DFT results

| formula | case | method | remark | result |
|---|---|---|---|---|
| amorphous indium zinc oxide with an atomic In:Zn ratio of 1:1 | O atom (of a hydroxyl; neighbours Zn at 2.13 Å (which has 4 O), In at 2.24 Å (6 O), In at 2.40 Å (5 O); H at 0.990 Å; 0.99 Å from the defect) at interstitial H (charge +1; as a hydroxyl; nearest metals Zn at 2.2 Å, In at 2.6 Å, In at 2.7 Å, In at 2.7 Å and In at 2.9 Å), broadened by 1 eV, energy scale aligned to the experimental peak of ZnO | LAK with a full core hole on r²SCAN geometries | such values missed their lab check; a learned potential made the glass | leading-edge position of the O K-edge XAS at σ_abs = 0.25 Mb 533.17 eV; centroid energy of the O K-edge absorption spectrum between 528 and 548 eV 539.15 eV; position of the 1st of 2 absorption peaks at the O K edge 535.1 eV; hν at the 2nd of 2 O K-edge absorption maxima 539.4 eV |
| amorphous indium gallium oxide with an atomic In:Ga ratio of 1:5 | O atom (neighbours Ga at 1.83 Å (which has 4 O), Ga at 1.84 Å (5 O), Ga at 2.02 Å (5 O)), sample 4, generated by quenching, no defect introduced, smeared by 1 eV, energy axis anchored to the peak position measured for ZnO | LAK with a full core hole on r²SCAN geometries | such values missed their lab check; a learned potential made the glass | leading-edge position of the O K-edge XAS at σ_abs = 0.25 Mb 532.17 eV; centroid energy of the O K-edge absorption spectrum between 528 and 548 eV 538.97 eV; position of the 1st of 3 absorption peaks at the O K edge 533.8 eV; hν at the 2nd of 3 O K-edge absorption maxima 539.1 eV; O K-edge XANES peak position (peak 3 of 3) 544.7 eV |
| a-InGaZnO4 (cooling rate 270 K/ps) | O atom (neighbours Zn at 1.99 Å (which has 3 O), Ga at 1.99 Å (5 O), Ga at 2.05 Å (5 O), In at 2.20 Å (6 O); 2.74 Å from the defect) at an O vacancy (charge 0; the missing O was bonded to 1 Ga and 2 Zn; nearest metals Ga at 1.5 Å, Zn at 1.7 Å, Zn at 1.9 Å, Ga at 2.7 Å and Ga at 2.7 Å), broadened by 1 eV, energy scale aligned to the experimental peak of ZnO | LAK with a full core hole on r²SCAN geometries | such values missed their lab check; a learned potential made the glass; includes a lasting rearrangement of the glass | leading-edge position of the O K-edge XAS at σ_abs = 0.25 Mb 532.67 eV; centroid energy of the O K-edge absorption spectrum between 528 and 548 eV 538.23 eV; position of the 1st of 4 absorption peaks at the O K edge 535.0 eV; hν at the 2nd of 4 O K-edge absorption maxima 538.9 eV; O K-edge XANES peak position (peak 3 of 4) 542.1 eV; O K-edge NEXAFS peak position (4th of 4) 545.2 eV |
| amorphous indium zinc oxide with an atomic In:Zn ratio of 1:3 | O atom (neighbours Zn at 1.94 Å (which has 4 O), Zn at 1.95 Å (4 O), Zn at 1.98 Å (4 O), Zn at 2.10 Å (4 O)), sample 6, generated by quenching, no defect introduced, smeared by 1 eV, energy axis anchored to the peak position measured for ZnO | r²SCAN with half a core hole | such values missed their lab check; a learned potential made the glass | leading-edge position of the O K-edge XAS at σ_abs = 0.25 Mb 531.65 eV; centroid energy of the O K-edge absorption spectrum between 528 and 548 eV 538.94 eV; position of the 1st of 3 absorption peaks at the O K edge 534.8 eV; hν at the 2nd of 3 O K-edge absorption maxima 536.9 eV; O K-edge XANES peak position (peak 3 of 3) 542.9 eV |